Calculated properties

We ran rSCAN on a neutral Ni<sub>Fe</sub> center in NiFe intermetallic (P-6m2) (36-atom supercell, Ni-rich conditions) (remark: doubtful: it includes the strain energy of another functional's geometry) and found that its formation energy is -0.40 eV.